{"compound": "OH-terminated α-cristobalite SiO2(101) bearing 4.9 single Si–OH groups per square nanometer", "system": "surface O atom (bonded to Si, and to Al of the adsorbate; 0.3 Å below the adsorbate-free surface's top heavy atom) beside the adsorbed product of the step O-H* + AlMe2Cl → O-AlMeCl* + CH4, surface coverage 0.61 nm⁻²", "method": "r²SCAN ΔSCF on r²SCAN+rVV10 geometries", "remark": "its lab check passed, but had no case like this; the product may have lower forms", "O 1s XPS binding energy referred to the vacuum level of the surface before adsorption and calibrated to a single measured peak [eV]": 536.88, "oxygen 1s core-electron binding energy shift (ΔCEBE) from the same level in the substrate [eV]": -1.09, "initial-state part of BE(O 1s) − BE(substrate O 1s) [eV]": -0.99, "ΔBE_final(O 1s) vs. substrate peak [eV]": -0.10}
{"compound": "Ir(111), with a quarter layer of O in fcc hollows (2×2)", "system": "surface O atom (bonded to H, and to P of the adsorbate; 1.8 Å above the adsorbate-free surface's top heavy atom) beside reacted PH3 (split into HP (on Ir and O), OH (with O from the slab, with no bond to the surface) and H (on Ir)), coverage 0.98 per nm²", "method": "RPBE ΔSCF on r²SCAN+rVV10 geometries", "remark": "its lab check passed, but had no case like this; other products may be lower", "O 1s XPS peak position on a Fermi-referenced binding-energy scale calibrated with one measured line [eV]": 531.96}
{"compound": "hydroxylated (0001) surface of α-Al2O3 with a bridging OH density of 15.3 nm⁻²", "system": "surface O atom (bonded to H and 2 Al, and to Zn of the adsorbate; donating 2 H bonds to O; level with the adsorbate-free surface's top heavy atom) beside intact adsorbed ZnMe2, surface coverage 0.73 nm⁻²", "method": "r²SCAN ΔSCF on r²SCAN+rVV10 geometries", "remark": "its lab check passed, but had no case like this", "O 1s XPS binding energy referred to the vacuum level of the surface before adsorption and calibrated to a single measured peak [eV]": 535.81, "oxygen 1s core-electron binding energy shift (ΔCEBE) from the same level in the substrate [eV]": 1.57, "initial-state part of BE(O 1s) − BE(substrate O 1s) [eV]": 1.14, "ΔBE_final(O 1s) vs. substrate peak [eV]": 0.43}
{"compound": "bare MgO(100)", "system": "O atom (bonded to C, and to Mg of the surface; one of 2 alike) of intact adsorbed CO2, coverage 0.71 per nm²", "method": "HSE06 ΔSCF on r²SCAN+rVV10 geometries", "O 1s XPS binding energy referred to the vacuum level of the surface before adsorption and calibrated to a single measured peak [eV]": 536.03, "oxygen 1s core-electron binding energy shift (ΔCEBE) from the same level in the substrate [eV]": 2.34}
{"compound": "monoclinic HfO2(010) between Pt(111) electrodes", "system": "O atom (bonded to 4 Hf at 2.07 to 2.33 Å; 4.1 Å into the monoclinic HfO2(010) from the electrode's outer plane) in a stack", "method": "LAK ΔSCF on r²SCAN geometries", "remark": "atoms' shifts narrowly missed their lab check; one small model of the interface; the oxide's binding energies are probably too high", "Fermi-level-referenced O 1s binding energy (calibrated with one measured line) [eV]": 530.47}
{"compound": "Ru(0001)-(2×2) with 0.25 ML of O in hcp sites", "system": "O atom (bonded to H and C, and to Ru of the surface; donating an H bond to O) of intact adsorbed EtOH, surface coverage 0.99 nm⁻²", "method": "PBEsol ΔSCF on r²SCAN+rVV10 geometries", "O 1s XPS peak position on a Fermi-referenced binding-energy scale calibrated with one measured line [eV]": 533.07}
{"compound": "monoclinic ZrO2(010) slab contacted on both sides by TiN(001)", "system": "O atom (bonded to 2 Zr at 1.96 to 2.24 Å and 1 Ti at 1.98 Å; 2.0 Å into the monoclinic ZrO2(010) from the electrode's outer plane) in a stack", "method": "r²SCAN ΔSCF", "remark": "atoms' shifts narrowly missed their lab check; one small model of the interface; the stack has a lower, rebuilt form; the stack's own moments are left out; the oxide's binding energies are probably too high", "Fermi-level-referenced O 1s binding energy (calibrated with one measured line) [eV]": 530.46}
{"compound": "bare a-InGaZnO4 surface", "system": "O atom (bonded to H and C, and to Ga of the surface; donating an H bond to O) of intact adsorbed hexafluoroacetylacetone (enol), surface coverage 0.86 nm⁻²", "method": "HSE06 ΔSCF on r²SCAN+rVV10 geometries", "remark": "its lab check passed, but had no case like this; one small patch, and a learned potential made the glass; at best metastable, as a reacted form is lower; a bond of the surface opens", "O 1s XPS binding energy referred to the vacuum level of the surface before adsorption and calibrated to a single measured peak [eV]": 539.12, "oxygen 1s core-electron binding energy shift (ΔCEBE) from the same level in the substrate [eV]": 3.07}
{"compound": "amorphous HfO2 bearing 6.7 OH groups per square nanometer", "system": "surface O atom (bonded to H and Hf, and to Hf of the adsorbate; level with the adsorbate-free surface's top heavy atom; one of 2 alike) beside intact adsorbed HfBr4, surface coverage 0.84 nm⁻²", "method": "HSE06 ΔSCF on r²SCAN+rVV10 geometries", "remark": "its lab check passed, but had no case like this; one small patch, and a learned potential made the glass", "O 1s XPS binding energy referred to the vacuum level of the surface before adsorption and calibrated to a single measured peak [eV]": 536.53, "oxygen 1s core-electron binding energy shift (ΔCEBE) from the same level in the substrate [eV]": 2.18}
{"compound": "amorphous HfO2 between Ru(0001) electrodes", "system": "O atom (bonded to 4 Hf at 2.05 to 2.69 Å; 2.1 Å from the defect's centre; 3.4 Å into the amorphous HfO2 from the electrode's outer plane) at an O vacancy (2.2 Å into the amorphous HfO2 from the electrode's outer plane) in a stack", "method": "r²SCAN ΔSCF", "remark": "atoms' shifts narrowly missed their lab check; one small model of the interface; the stack has a lower, rebuilt form; includes a wider rearrangement of the stack; the oxide's binding energies are probably too high", "Fermi-level-referenced O 1s binding energy (calibrated with one measured line) [eV]": 530.28}
{"compound": "OH-terminated m-ZrO2(-111) (4.5 bridging OH nm⁻²)", "system": "O atom (in C2F3O2; bonded to C, and to Zr of the surface) of reacted CF3COOH (split into C2F3O2 (on Zr) and H (on O)), surface coverage 0.75 nm⁻²", "method": "HSE06 ΔSCF on r²SCAN+rVV10 geometries", "remark": "its lab check passed, but had no case like this; other products may be lower", "O 1s XPS binding energy referred to the vacuum level of the surface before adsorption and calibrated to a single measured peak [eV]": 537.05, "oxygen 1s core-electron binding energy shift (ΔCEBE) from the same level in the substrate [eV]": 2.42}
{"compound": "p(2×2) asymmetric-dimer reconstruction of clean Si(100)", "system": "O atom (bonded to C, and to Si of the surface; O-C 1.31 Å, O-surface Si 1.83 Å) of intact adsorbed Cr(CO)6, surface coverage 0.85 nm⁻²", "method": "PBEsol ΔSCF on r²SCAN+rVV10 geometries", "remark": "its lab check passed, but had no case like this; less sure, as electrons probably drifted into a level that the hole pulls down", "O 1s XPS binding energy referred to the vacuum level of the surface before adsorption and calibrated to a single measured peak [eV]": 537.32}
{"compound": "bare, unpassivated (100) TiN", "system": "O atom (in OH; bonded to H, and to Ti of the surface; donating an H bond to O) of reacted MeSO3H (split into CH3O2S (on Ti) and OH (on Ti)), surface coverage 0.86 nm⁻²", "method": "RPBE ΔSCF on r²SCAN+rVV10 geometries", "remark": "its lab check passed, but had no case like this; other products may be lower", "O 1s XPS peak position on a Fermi-referenced binding-energy scale calibrated with one measured line [eV]": 530.78}
{"compound": "hydroxylated wurtzite ZnO(10-10), with 3.0 terminal OH, 3.0 bridging OH and 3.0 H2O per nm²", "system": "surface O atom (bonded to 4 Zn; 2.6 Å below the surface's top heavy atom; one of 8 alike)", "method": "HSE06 ΔSCF on r²SCAN+rVV10 geometries", "O 1s photoelectron peak position on a vacuum-referenced binding-energy scale calibrated with one experimental line [eV]": 534.94, "oxygen 1s core-electron binding energy shift (ΔCEBE) from the same level in the substrate [eV]": -0.01}
{"compound": "gaseous ethylene glycol", "system": "O atom (bonded to H and C; O-C 1.42 Å), isolated molecule", "method": "RPBE ΔSCF on r²SCAN+rVV10 geometries", "O 1s photoelectron peak position on a vacuum-referenced binding-energy scale calibrated with one experimental line [eV]": 538.59, "EB(O 1s) − EB(O 1s of O bonded to 2 H in gas-phase H2O) [eV]": -1.31}
{"compound": "pristine (001) facet of C54-type TiSi2", "system": "O atom (bonded to O, and to Si of the surface) of intact adsorbed O2, surface coverage 0.64 nm⁻²", "method": "RPBE ΔSCF on r²SCAN+rVV10 geometries", "remark": "its lab check passed, but had no case like this; the thin slab distorts; the surface is metastable, as it has a lower form; at best metastable, as a reacted form is lower", "O 1s XPS peak position on a Fermi-referenced binding-energy scale calibrated with one measured line [eV]": 531.41}
{"compound": "gaseous trifluoroacetylacetone (enol) (Htfac)", "system": "O atom (bonded to H and C; donating an H bond to O), isolated molecule", "method": "r²SCAN ΔSCF on r²SCAN+rVV10 geometries", "O 1s photoelectron peak position on a vacuum-referenced binding-energy scale calibrated with one experimental line [eV]": 539.59, "EB(O 1s) − EB(O 1s of O bonded to 2 H in gas-phase H2O) [eV]": -0.31, "initial-state component of the O 1s binding energy shift with respect to O coordinated by 2 H atoms in gaseous H2O [eV]": 1.50, "final-state component ΔE_final of the O 1s shift from O bonded to 2 H in H2O gas [eV]": -1.81}
{"compound": "bare (101) surface of anatase TiO2", "system": "O atom (bonded to H and C; donating an H bond to O) of intact adsorbed HCOOH, surface coverage 0.86 nm⁻²", "method": "HSE06 ΔSCF on r²SCAN+rVV10 geometries", "O 1s XPS binding energy referred to the vacuum level of the surface before adsorption and calibrated to a single measured peak [eV]": 539.23, "oxygen 1s core-electron binding energy shift (ΔCEBE) from the same level in the substrate [eV]": 3.58}
{"compound": "bare Co(0001) surface", "system": "O atom (in C5O5W; bonded to C; one of 3 alike) of reacted W(CO)6 (split into C5O5W (on Co) and CO (on Co)), surface coverage 1.19 nm⁻²", "method": "PBEsol ΔSCF on r²SCAN+rVV10 geometries", "remark": "its lab check passed, but had no case like this; other products may be lower", "O 1s XPS peak position on a Fermi-referenced binding-energy scale calibrated with one measured line [eV]": 532.13}
{"compound": "bare Mo(110) surface", "system": "O atom (bonded to C, and to Mo of the surface) of intact adsorbed tricarbonyl(2,3-dimethylbutadiene)ruthenium, surface coverage 0.89 nm⁻²", "method": "RPBE ΔSCF on r²SCAN+rVV10 geometries", "remark": "its lab check passed, but had no case like this; at best metastable, as a reacted form is lower", "O 1s XPS peak position on a Fermi-referenced binding-energy scale calibrated with one measured line [eV]": 530.77}
{"compound": "SiO2/Si(110) stack (structure 2)", "system": "mean line of the regular O atoms inside the amorphous SiO2 in a stack", "method": "r²SCAN ΔSCF on HSE06 geometries", "remark": "one small model of the interface", "E_VBM(Si) − ECL(O 1s), calibrated to one experimental line [eV]": 532.49}
{"compound": "gaseous trimethoxy(methyl)silane (SiMe(OMe)3)", "system": "O atom (bonded to C and Si; one of 3 alike), molecule in vacuo", "method": "RPBE ΔSCF on r²SCAN+rVV10 geometries", "O 1s photoelectron peak position on a vacuum-referenced binding-energy scale calibrated with one experimental line [eV]": 537.74, "EB(O 1s) − EB(O 1s of O bonded to 2 H in gas-phase H2O) [eV]": -2.16}
{"compound": "monoclinic HfO2(001) slab confined between the (001) faces of two Ti3AlC electrodes", "system": "mean line of the regular O atoms 3 to 5.5 Å from the metal in the monoclinic HfO2(001) in a stack", "method": "PBEsol ΔSCF on r²SCAN geometries", "remark": "one small model of the interface; the oxide's binding energies are probably too high", "Fermi-level-referenced O 1s binding energy (calibrated with one measured line) [eV]": 531.76}
{"compound": "bare cubic TaN(100), distorted", "system": "O atom (bonded to N, and to Ta of the surface) of intact adsorbed N2O, coverage 0.65 per nm²", "method": "RPBE ΔSCF on r²SCAN+rVV10 geometries", "remark": "its lab check passed, but had no case like this; the thin slab distorts; the surface is metastable, as it has a lower form; the slab is probably too thin, so it may be 0.4 eV off; at best metastable, as a reacted form is lower", "O 1s XPS peak position on a Fermi-referenced binding-energy scale calibrated with one measured line [eV]": 530.83}
{"compound": "gaseous 1-methoxy-2-methyl-2-propanol (Hmmp)", "system": "O atom (bonded to H and C), isolated molecule", "method": "PBEsol ΔSCF on r²SCAN+rVV10 geometries", "O 1s photoelectron peak position on a vacuum-referenced binding-energy scale calibrated with one experimental line [eV]": 538.11, "EB(O 1s) − EB(O 1s of O bonded to 2 H in gas-phase H2O) [eV]": -1.79}
{"compound": "hydroxylated β-Ga2O3(010) surface with 5.8 terminal and 5.8 bridging OH groups per nm²", "system": "surface O atom (bonded to H and Ga; accepting 2 H bonds from O, donating an H bond to O; 0.2 Å below the surface's top heavy atom; one of 6 alike)", "method": "PBEsol ΔSCF on r²SCAN+rVV10 geometries", "remark": "its lab check passed, but had no case like this", "O 1s photoelectron peak position on a vacuum-referenced binding-energy scale calibrated with one experimental line [eV]": 536.31, "oxygen 1s core-electron binding energy shift (ΔCEBE) from the same level in the substrate [eV]": 0.54}
{"compound": "monoclinic HfO2(010) slab contacted on both sides by TiN(001)", "system": "O atom (bonded to 2 Hf at 1.96 to 1.99 Å and 1 Ti at 2.06 Å; 2.0 Å into the monoclinic HfO2(010) from the electrode's outer plane) in a stack", "method": "LAK ΔSCF on r²SCAN geometries", "remark": "atoms' shifts narrowly missed their lab check; one small model of the interface; the stack has a lower, rebuilt form; the oxide's binding energies are probably too high", "Fermi-level-referenced O 1s binding energy (calibrated with one measured line) [eV]": 531.05}
{"compound": "GaN(0001) with 75% OH and 25% H2O on the top-layer Ga sites", "system": "surface O atom (bonded to H and Ga; accepting an H bond from O; level with the surface's top heavy atom; one of 9 alike)", "method": "HSE06 ΔSCF on r²SCAN+rVV10 geometries", "remark": "its lab check passed, but had no case like this; the slab has an unscreened polarization field; the surface is metastable, as it has a lower form", "O 1s photoelectron peak position on a vacuum-referenced binding-energy scale calibrated with one experimental line [eV]": 536.26}
{"compound": "bare Cu(111)", "system": "O atom (in O2; bonded to O, and to Cu of the surface) of reacted O3 (split into O2 (on Cu) and O (on Cu)), coverage 1.14 per nm²", "method": "r²SCAN ΔSCF on r²SCAN+rVV10 geometries", "remark": "other products may be lower", "O 1s XPS peak position on a Fermi-referenced binding-energy scale calibrated with one measured line [eV]": 529.86}
{"compound": "Ge(100)-(2×1) with every dimer capped by one OH and one H, the OH groups aligned on one side of the row", "system": "O atom (in ClMoO2; bonded to Mo; one of 2 alike) of the adsorbed product of the step O-H* + MoO2Cl2 → O-MoO2Cl* + HCl, surface coverage 0.78 nm⁻²", "method": "r²SCAN ΔSCF on r²SCAN+rVV10 geometries", "remark": "its lab check passed, but had no case like this; the product may have lower forms; less sure, as electrons probably drifted into a level that the hole pulls down", "O 1s XPS binding energy referred to the vacuum level of the surface before adsorption and calibrated to a single measured peak [eV]": 535.23}
{"compound": "β-Si3N4(0001) (6.0 NH2/nm², 6.0 NH/nm²)", "system": "O atom (in C5HF6O2, which has no bond to the surface; bonded to C; accepting an H bond from N; one of 2 alike) of reacted hexafluoroacetylacetone (enol) (split into C5HF6O2 (with no bond to the surface) and H (on N)), surface coverage 0.67 nm⁻²", "method": "HSE06 ΔSCF on r²SCAN+rVV10 geometries", "remark": "its lab check passed, but had no case like this; other products may be lower", "O 1s XPS binding energy referred to the vacuum level of the surface before adsorption and calibrated to a single measured peak [eV]": 535.04}
{"compound": "monoclinic HfO2(010) between W(110) electrodes", "system": "mean line of the regular O atoms 3 to 5.5 Å from the metal in the monoclinic HfO2(010) in a stack", "method": "PBEsol ΔSCF on r²SCAN geometries", "remark": "one small model of the interface; the oxide's binding energies are probably too high", "Fermi-level-referenced O 1s binding energy (calibrated with one measured line) [eV]": 531.07}